Calculated properties

| formula | symmetry | case | theory | remark | result |
|---|---|---|---|---|---|
| intermetallic Ca2PdZn2 | Immm | - | HSE | - | lowest optical phonon at the zone centre (negative if imaginary) 69.92 cm⁻¹ |
| KTlH2Br4 | I422 | - | r²SCAN | - | lowest optical phonon at the zone centre (negative if imaginary) 29.34 cm⁻¹; mean electronic relative permittivity 3.435; long-wavelength refractive index (mean over directions) 1.853; birefringence (extraordinary less ordinary index) -0.164 |
| HgZn5Te6 (mercury zinc telluride) | P3m1 | - | Stillinger-Weber (force field) | - | lowest optical phonon at the zone centre (negative if imaginary) 23.75 cm⁻¹ |
| AlB2-type scandium diboride | - | - | HSE03 | - | lowest optical phonon at the zone centre (negative if imaginary) 426.3 cm⁻¹ |
| tantalum arsenide | I41md | +0.5% axial strain in the [001] direction | AM05 | - | lowest optical phonon at the zone centre (negative if imaginary) 125.7 cm⁻¹ |
| Hf2Mo2C3 | I4/mmm | - | GGA-PBEsol | - | lowest optical phonon at the zone centre (negative if imaginary) 140.5 cm⁻¹; resistivity from phonons at 300 K (in the basal plane) 41.42 μΩ cm; resistivity from phonons at 300 K (along c) 21.02 μΩ cm; electron-phonon coupling constant λ 0.632; electrons' mean free path at 300 K 4.167 nm |
| intermetallic MgRhZn | I4mm | - | GGA-PBEsol | - | lowest optical phonon at the zone centre (negative if imaginary) 171.7 cm⁻¹; resistivity from phonons at 300 K (in the basal plane) 12.22 μΩ cm; resistivity from phonons at 300 K (along c) 7.723 μΩ cm; electron-phonon coupling constant λ 0.227; electrons' mean free path at 300 K 14.25 nm |
| MgZnSi2Sb3P | P1 | +0.8% axial strain in the [001] direction | PET-MAD-S 1.6+D3(BJ) (machine-learned potential) | - | lowest optical phonon at the zone centre (negative if imaginary) 60.10 cm⁻¹ |
| Ni4Mg3In5 | P-43m | - | r²SCAN | - | lowest optical phonon at the zone centre (negative if imaginary) 84.59 cm⁻¹ |
| intermetallic WMoSn | I4/mmm | external pressure of 3 GPa | GGA-PBEsol | - | lowest optical phonon at the zone centre (negative if imaginary) 63.53 cm⁻¹ |
| FrAgCuPo2 | I-4m2 | - | PET-MAD-S 1.6 (machine-learned potential) | doubtful: it relaxed to a cell whose proportions differ from the given one's by over 8% | lowest optical phonon at the zone centre (negative if imaginary) 42.40 cm⁻¹ |
| strontium metasilicate | Pm-3m | -2.4% axial strain in the [110] direction | GGA-PBEsol | - | lowest optical phonon at the zone centre (negative if imaginary) 241.9 cm⁻¹; mean lattice thermal conductivity at 300 K 17.54 W/(m K); mean lattice thermal conductivity at 300 K with a single isotope of each element 17.65 W/(m K) |